Al6Eu2LaGe6 (P-31m); DFT (PBEsol); atomic volume 21.6 Å³ per atom
Fe12PdPt3 (Im-3m); DFT (PBEsol); atomic volume 12.4 Å³ per atom